Q: What does r2SCAN, for the best-conducting or the mean polarisation give for ordered Sr0.5Ca0.5Tl2In [I4/mmm]?
A: The first plasmon energy E_p (best-conducting or mean polarisation) is 10.65 eV.